| Crystal | Method | ²E energy above the ground state [eV] | Energy difference between the ⁴T_2 absorption and emission maxima [eV] | Eem [eV] |
|---|---|---|---|---|
| Cr³⁺ in Cs2KInF6 at P = 6 GPa | VASP and PySCF (embedded CASSCF) | 2.444 | 0.312 | 1.502 |